Computed values

## the first transition state in the aqueous oxidation of the Si-P bond of SiH2(OH)-PH2 (a cluster model of phosphorus-doped silicon) by ClO⁻, 3 further explicit waters, etchant at 1 mol/L, multistep oxidation; at this point: Si-O forms
ωB97M-V/SMD//B3LYP-D4 results
Wiberg index of the scissile Si–P bond to the leaving group: 0.94
IAO atomic charge at the Si centre: 0.99 e
partial charge on the leaving phosphorus from intrinsic atomic orbital analysis: -0.19 e
Si-O Wiberg bond order (forming bond): 0.17